Simulation summary

At the PET-OMat-S (machine-learned potential) level, Zn5S2SeTe2 (space group R3m) shows a frequency of the lowest Γ-point optical mode (negative values denote imaginary frequencies) of 32.53 cm^-1. According to PBEsol, BaGeAs2O8 (space group C2/m) (-3% (001) biaxial strain, out-of-plane dimension fixed) has a frequency of the lowest Γ-point optical mode (negative values denote imaginary frequencies) of 70.40 cm^-1, a mean clamped-ion dielectric constant of 3.446 and an isotropically averaged refractive index n(λ → ∞) of 1.856.